DFT results

hybrid DFT (HSE06) run on tetragonal B1 Ca1 K1 N2 (I-4m2, no. 119) finished: formation energy = -0.7 eV/atom
DFT (r2SCAN) run on orthorhombic La3Al2 intermetallic (Immm, no. 71) finished: formation energy = -0.4 eV/atom
TM run on hexagonal BaIn2 intermetallic (P6_3/mmc, no. 194) finished: formation energy = -0.5 eV/atom
SevenNet-0+D3(BJ) (machine-learned potential) run on rhombohedral Ba2BiTaO6 finished: formation energy = -2.7 eV/atom
DFT (PBEsol) run on tetragonal Ca1 P1 Pd2 Si1 (I4mm, no. 107) finished: formation energy = -0.9 eV/atom
hybrid DFT (HSE06) run on trigonal WAlC2 (tungsten aluminum carbide) (P3m1, no. 156) finished: formation energy = 0.3 eV/atom
optB88-vdW run on tetragonal Ge1 Sb4 Si1 Zn2 (I-4, no. 82) finished: formation energy = 0.0 eV/atom
DFT (PBEsol) run on tetragonal Pb3 S2 Se1 (I4/mmm, no. 139) finished: formation energy = -0.5 eV/atom
hybrid DFT (HSE06) run on MoAu3 (P63/mmc) (remark: doubtful: it includes the strain energy of another functional's geometry) finished: formation energy = 0.5 eV/atom
PET-OMat-S (machine-learned potential) run on orthorhombic As1 Be1 P1 Sn1 (I2_12_12_1, no. 24) finished: formation energy = -0.2 eV/atom
DFT (r2SCAN) run on Hf2VTiN4 (Pmm2) finished: formation energy = -1.7 eV/atom
LAK run on monoclinic Mg4NbBiN6 (magnesium niobium bismuth nitride) (Cm, no. 8) (remark: doubtful: it includes the strain energy of another functional's geometry) finished: formation energy = -0.7 eV/atom